First-principles data

compound; case; method; remark; result
MoO2Br2 adsorbed on Mo(321) precovered with 12.6 NH per nm²; 1.11 nm² cell; rev-vdW-DF2; "it may split as it lands; a ligand has nearly left the adsorbed molecule"; "Bader charge on the adsorbate (net) -1.16 e; change in work function due to adsorption 1.24 eV; highest unscaled harmonic adsorbate frequency ω_max 899 cm^-1"
CHOH adsorbed on Ru(0001) already carrying 11.8 F adatoms per square nanometre; surface cell area 1.02 nm²; rev-vdW-DF2; -; "Bader charge on the adsorbate (net) 0.43 e; change in work function due to adsorption -0.42 eV; highest unscaled harmonic adsorbate frequency ω_max 2958 cm^-1"
atomic O on CO-precovered Ir(211) (7.3 CO/nm²); surface cell area 1.09 nm²; rev-vdW-DF2; "the layer rearranges into a higher form than its reference, and a lower one may exist; the layer has a lower arrangement that the search missed"; "Bader charge on the adsorbate (net) -0.71 e; change in work function due to adsorption 0.05 eV; highest unscaled harmonic adsorbate frequency ω_max 593 cm^-1"
CHCHCCHCHCHCCO adsorbed on Rh(100); -; rev-vdW-DF2; -; "Bader charge on the adsorbate (net) -0.85 e; ΔΦ (after minus before adsorption) at one adsorbate per 1.16 nm² -0.41 eV; highest unscaled harmonic adsorbate frequency ω_max 3040 cm^-1"
cyclo[C(CHCH2)CHCHCHCH] adsorbed on Ru/Si-terminated CsCl-type RuSi(110) precovered with 14.4 Si per nm²; surface cell area 0.97 nm²; rev-vdW-DF2; "the surface itself rearranges; the layer rearranges into a higher form than its reference, and a lower one may exist"; "Bader charge on the adsorbate (net) -2.70 e; change in work function due to adsorption -0.39 eV; highest unscaled harmonic adsorbate frequency ω_max 3075 cm^-1"